First-principles data

According to r²SCAN, the C_B-H_i complex in h-boron nitride (P6_3/mmc, #194) (at the measured lattice, charge 0) (remark: such values missed their lab check, which had only other elements) has an initial-state chemical shift of the B 1s binding energy with respect to the defect-free host, averaged over 2 atoms located 2.6 Å from the center of the defect of 0.03 eV, an initial-state chemical shift of the B 1s binding energy with respect to the defect-free host, averaged over 4 atoms located 2.7 Å from the center of the defect of 0.04 eV and an initial-state chemical shift of the B 1s binding energy with respect to the defect-free host, averaged over 3 atoms located 3.0 Å from the center of the defect of 0.07 eV.